Simulation summary

interstitial H near the interface of SiO2 on the polar faces of GaN, 1.2 Å into the GaN from interface 1, the Ga face, (0001), of GaN against SiO2, bonded to 1 N at charge +1, bonded to 1 Ga at charge -1, Fermi level at the VBM of GaN, against H2 molecules; r²SCAN (remark: one site in one model; not checked against measurements); formation energy (charge +1) -0.59 eV
bare Al(111) surface, ordered monolayer of the phosphonic acid C12H27O3P (R-PO(OH)2 → RPO3* + H2, R = dodecyl), molecules packed at 4.15 per nm², 2 to a cell; optB88-vdW on rev-vdW-DF2 geometries (remark: not checked against measurements; noisy by about 0.05 eV); work function of the uncoated surface 4.21 eV
clean m-ZrO₂(1̄11), etch step *ZrBr + HBr(g) → *ZrBr-Br + H (on 1 O), where Br is shared with Zr (HBr splitting its H-Br bond; once the site has reacted with 1 HBr), surface unit cell of 1.33 nm²; RPBE//r2SCAN+rVV10 (remark: not checked against measurements; a barrierless path may exist; a higher saddle may lie on the way; other bonds change too; the product isn't quite the equation's; the saddle covers only a later part of the step; the saddle covers only part of the step); reverse barrier (from an intermediate) 0.55 eV
cubic gallium antimonide (GaSb) (space group F4̄3m, #216), under [111] uniaxial tensile stress; r²SCAN; transverse strain (along [1-10], at 1% tensile strain) -0.2 %; transverse strain (along [1-10], at 2.5% tensile strain) -0.4 %; transverse strain (along [1-10], at 5% tensile strain) -0.7 %; transverse strain (along [1-10], at 7.5% tensile strain) -1.0 %; transverse strain (along [1-10], at 10% tensile strain) -1.2 %; transverse strain (along [1-10], at 12.5% tensile strain) -1.4 %
SiH₂Cl adsorbed on the Cp-precovered, Co/Si-terminated CoSi(100) surface (1.9 Cp/nm²), 1.56 nm² surface supercell; optB88-vdW//rev-vdW-DF2 (remark: the same calculation in rev-vdW-DF2 missed its lab check on clean surfaces); formation energy (against SiH4(g), HCl(g) and H2(g)) -2.19 eV
GeH₄ adsorbed on fluorinated rutile SnO₂(110) with 4.7 terminal and 4.7 bridging F per nm², coverage 0.78 per nm², reacted: split into GeH2 (on F) and H2 (unbound), 2 Ge-H bonds opened and 1 H-H bond formed; RPBE-D3//r2SCAN+rVV10 (remark: not checked against measurements; electrons probably enter the slab's conduction band, so it's sensitive to the cell and method; depends on the slab's thickness; other products may be lower); reactive adsorption energy from the gas (negative if exothermic) -1.09 eV
InAs(110) surface without adsorbates, reaction In(CH3)3(g) → In(CH3)2* + CH3* (dissociative adsorption; In(CH3)2 goes to the As atom and CH3 to the In atom) at two bonded surface atoms (bare In and bare As), surface cell area 1.57 nm²; ωB97M-V//r2SCAN+rVV10 (remark: not checked against measurements); adsorption energy before reaction (negative if bound) -1.21 eV; reaction energy (from the separated reactants to the product) -1.58 eV
V_O in a-In-Sc-O (In:Sc = 5:1), EF = E_CBM, μ = ½E(O₂); HISS (remark: a learned potential made the glass; not checked against measurements); standard deviation over sites of the formation energy (charge +2) 0.76 eV
cubic niobium metal (Nb) (space group Im3̄m, #229), freestanding [100]-oriented nanowire, 0.46 nm in diameter,, temperature 300 K, axial current flow, 3 atoms in the 1D unit cell; r²SCAN (remark: not checked against measurements; magnetic here, unlike the bulk, perhaps spuriously; functionals differ widely on its moments; another spin state competes); ballistic conductance 2.45 G₀; ballistic conductance per cross-sectional area 1.15 ×10¹⁵ S/m²; ratio to the bulk's ballistic conductance per area 0.600; ratio to the bulk's conductivity (at the same constant relaxation time) 0.624; share of the ballistic conductance in the better-conducting spin channel 61 %
substitutional Au on the Si site with added H near the SiO₂/Si(001) interface, in the silicon, 3.6 Å away from interface 1; r²SCAN (remark: one site in one model; one charge is only metastable; not checked against measurements); transition level above valence band of Si (+1/0) -0.21 eV; transition level above valence band of Si (-1/-2) 1.08 eV
2H-MoS2 (space group P63/mmc), F on S's site next to Se on S's site, 2H polytype, at the measured lattice, charge +1, atom: F with 3 Mo at 2.21 Å and 1 S at 2.80 Å, part of the defect; HSE06 ΔSCF on r2SCAN geometries (remark: such values missed their lab check, which had only other elements); core-level F 1s binding-energy shift (relative to F on S's site at charge -1) 2.67 eV
CH₃CHCH₂NCH₃* → CH₃CHCHNCH₃* + H* on θ-CuAl₂(101) (Al/Cu-terminated); rev-vdW-DF2 (remark: not checked against measurements; the surface itself rearranges); reaction energy (each species adsorbed separately) 0.16 eV
cubic Mo₃Al (space group Pm3̄n, #223), vanadium substituting for aluminum; optB86b-vdW on r2SCAN geometries (remark: not checked against measurements); solution energy (against bulk V and bulk Al) 1.12 eV
wz-AlN:Be,Hf with 25% Be and 25% Hf as percentages of all cation sites, 0 GPa, one Al₂₄Be₁₂Hf₁₂N₄₈ quasirandom supercell, spatially uniform +P to −P switching through P6_3/mmc; r²SCAN (remark: the same calculation in r2SCAN+rVV10 missed its lab check; real films switch at far lower fields); intrinsic coercive field from the path's steepest slope (forward) 17.2 MV/cm; intrinsic coercive field from the path's steepest slope (backward) 15.2 MV/cm
LaF3(0001), reaction La(acnac)* + F* + Hacnac(g) → La(acnac)2* + HF(g) (acnac = 4-iminopent-2-en-2-olate) at a top La atom (originally bonded to 9 F), 1.33 nm² cell; rev-vdW-DF2//r2SCAN+rVV10 (remark: not checked against measurements; a state may be metastable); reaction energy of the ligand's uptake 0.60 eV
vapor-phase abstraction reaction of SiH₂I₂ with oxygen atoms producing SiHI₂ and OH; PBE0-D3(BJ)//ωB97X-D3(BJ); reaction enthalpy at 298 K -78.5 kJ/mol
clean Rh(111) surface, Pt atom (bonded to 4 C, and to 3 Rh of the surface) of intact adsorbed Pt(MeCp)Me3, θ = 1.01 nm⁻²; r2SCAN ΔSCF on r2SCAN+rVV10 geometries (remark: not checked against measurements; partly dissociated, with a bond stretched by over 18%; less sure for a transition metal in a compound); core-level Pt 4f7/2 binding-energy shift (relative to Pt bonded to 8 C in gaseous Pt(MeCp)Me3, after adding the adsorbate-free surface's work function) -1.32 eV; initial-state part of the Pt 4f7/2 shift (relative to Pt bonded to 8 C in gaseous Pt(MeCp)Me3, after adding the adsorbate-free surface's work function) 1.25 eV; final-state (screening) part of the Pt 4f7/2 shift (relative to Pt bonded to 8 C in gaseous Pt(MeCp)Me3, after adding the adsorbate-free surface's work function) -2.57 eV
a-InZnO (In:Zn = 2:1), O atom (bonded to 3 In and 1 Zn; 3.29 Å from the defect) at an O vacancy holding one H (charge +1; as H on metal; the missing O was bonded to 4 In and 1 Zn; nearest metals Zn at 2.1 Å, In at 2.3 Å, In at 2.3 Å, In at 2.5 Å and In at 2.7 Å); r²SCAN (remark: not checked against measurements; a learned potential made the glass; without the cell's charged background, about 0.2 eV higher per unit of positive charge; with the core hole its sign may differ); initial-state O 1s binding-energy shift (relative to its element's mean in the defect-free film) -0.02 eV; initial-state O 1s binding-energy shift (relative to the same atom without the defect) -0.15 eV
amorphous In-Ga oxide (In:Ga = 1:2), Ga atom (bonded to 4 O at 1.84 to 1.88 Å) (the lower in coupling of 2 such), defect-free, quenched sample 8; r2SCAN with semicore states (remark: such values missed their lab check; a learned potential made the glass); quadrupole coupling C_Q of ⁷¹Ga -9.3 MHz
one Zr atom on free-standing monolayer 1T-TiS2 with two S vacancies, one in each face and as close as they can be; HSE06+rVV10 on r2SCAN+rVV10 geometries (remark: not checked against measurements; the empty opening is metastable; at its deepest site the atom has taken the place of one Ti, which it pushed off; a lower state that displaces an atom of the sheet isn't counted); barrier to pass through the sheet from its deepest site 1.24 eV
hfacH* → hfac* + H* on Ir(100), Hhfac: hexafluoroacetylacetone (enol), hfac: hexafluoroacetylacetonate; RPBE//rev-vdW-DF2; activation barrier from the adsorbed reactant 0.83 eV; energy of the transition state relative to the gas-phase reactant 0.42 eV
amorphous Si₂N₂O surface with 1.7 NH₂/nm², 3.4 OH/nm² and 3.4 NH/nm², etch step (*O)Si(OH)3 + H2O(g) + H2O(g) → *OH + H2O(g) + Si(OH)4(g) (H2O breaking the last Si-O back bond, with a second H2O as the proton's relay; once the site has reacted with 2 H2O), Si site, reactant r(Si-O) = 1.62, 1.62, 1.63, 1.63 Å, rupture of the 1.62 Å bond, A_cell = 1.18 nm²; HSE06-D3(BJ)//r2SCAN+rVV10 (remark: not checked against measurements; one patch of a glass that a learned potential made; one site of one small amorphous model; the surface is metastable, as it has a lower form); co-adsorption energy of both molecules before reaction (negative if bound) -1.14 eV
cubic ruthenium monosilicide (RuSi) (space group Pm3̄m, #221), iron impurity atoms dissolved, rich limits from the elemental reference phases or the onset of spontaneous vacancy formation, neglecting secondary compound phases; RPBE on r2SCAN geometries (remark: not checked against measurements); equilibrium activation energy of diffusion as an interstitial, from its most stable site (Ru-rich) 5.70 eV; equilibrium activation energy of diffusion as an interstitial, from its most stable site (Si-rich) 6.17 eV
alpha-bismuth(III) telluride, silver substituting for bismuth; DD-RSH-CAM (remark: a further charge may be stable; this method missed its lab check); highest stable charge 0.00 e; lowest stable charge -2 e